Calculated properties

- monoclinic Ga6P3SbAs2 (Cm): HSE06 mixing enthalpy with respect to Cm Ga2PAs and Cm Ga2PSb 13.32 meV/atom